First-principles data

Li3YIn4(310) [#229] was studied in r2SCAN+rVV10, where its surface energy γ equals 0.94 J m-2.

Within r2SCAN+rVV10, Ca2Ni2Cu(001) [#71] (spin-restricted) is found to have a surface energy γ of 0.91 J m-2.

TbNi2Ir3(11-22) [#191] (spin-restricted) was studied in DFT (r2SCAN), where its surface energy γ equals 2.42 J m-2.

Sc3ZrO(111) [#123] was studied in r2SCAN+rVV10, where its surface energy γ equals 1.43 J m-2.

Ba2SrSeO6(100) [#225] was studied in DFT (r2SCAN), where its surface energy γ equals 0.88 J m-2.

The (110) surface of CePtSi2 [Cmcm] was studied in DFT (r2SCAN), where its surface energy γ equals 1.37 J m-2.

Within DFT (r2SCAN), Ca3Ga2Ge2SiO12(001) [#142] is found to have a surface energy γ of 1.60 J m-2.

Within DFT (r2SCAN), YHf2N3(10-11) [#164] is found to have a surface energy γ of 1.99 J m-2.

Within DFT (r2SCAN), HfNb2C2(010) [#71] is found to have a surface energy γ of 2.18 J m-2.

Within r2SCAN+rVV10, aluminium chloride(010) [#12] is found to have a surface energy γ of 0.28 J m-2.

Within DFT (r2SCAN), Y11Ag4In9(001) [#65] is found to have a surface energy γ of 1.23 J m-2.

The (101) surface of KSrN4 [I41/amd] was studied in r2SCAN+rVV10, where its surface energy γ equals 0.45 J m-2.

Within r2SCAN+rVV10, BiSb2Se4(012) [#63] is found to have a surface energy γ of 0.27 J m-2.

ScRh6P4(21-31) [#174] was studied in DFT (r2SCAN), where its surface energy γ equals 1.62 J m-2.

Within DFT (r2SCAN), the (10-17) surface of Fe6Co [R-3m] is found to have a surface energy γ of 2.58 J m-2.

Within DFT (r2SCAN), TiTa6Nb2(11-20) [#164] is found to have a surface energy γ of 2.43 J m-2.

Within DFT (r2SCAN), Cu2InAlTe4(102) [#82] is found to have a surface energy γ of 0.41 J m-2.

TaCuAl(120) [#38] was studied in DFT (r2SCAN), where its surface energy γ equals 2.45 J m-2.

Within r2SCAN+rVV10, MgHgGe2P4(121) [#82] is found to have a surface energy γ of 0.91 J m-2.

Within DFT (r2SCAN), the (211) surface of Y4Ir7Ge6 [Im-3m] is found to have a surface energy γ of 1.79 J m-2.

Within DFT (r2SCAN), the (118) surface of Ca2Pt7InP3 [I-4m2] is found to have a surface energy γ of 1.20 J m-2.

antiperovskite Ni3InN(111) (spin-restricted) was studied in DFT (r2SCAN), where its surface energy γ equals 1.47 J m-2.

Within r2SCAN+rVV10, Hg3BeSe4(210) [#215] is found to have a surface energy γ of 0.36 J m-2.

Pd5CdP(100) [#123] was studied in DFT (r2SCAN), where its surface energy γ equals 1.48 J m-2.

schafarzikite-type zinc antimonite(110) was studied in DFT (r2SCAN), where its surface energy γ equals 0.26 J m-2.

Within DFT (r2SCAN), Hg2BeTe3(132) [#44] is found to have a surface energy γ of 0.20 J m-2.

Within DFT (r2SCAN), TlPr3O6(221) [#36] (remark: may be polar) is found to have a surface energy γ of 0.98 J m-2.

Na2CuFeO4(10-1) [#10] was studied in r2SCAN+U (remark: may be polar), where its surface energy γ equals 0.72 J m-2.

Rb3TeSe2(10-10) [#189] was studied in r2SCAN+rVV10, where its surface energy γ equals 0.33 J m-2.

The (101) surface of Sc7Al3 [Immm] was studied in DFT (r2SCAN), where its surface energy γ equals 1.42 J m-2.

Within DFT (PBEsol), LaPd5(30-31) [#191] is found to have a surface energy γ of 1.56 J m-2.

The (11-22) surface of Zr3Nb2Ge3 [P63/mcm] was studied in DFT (r2SCAN), where its surface energy γ equals 2.01 J m-2.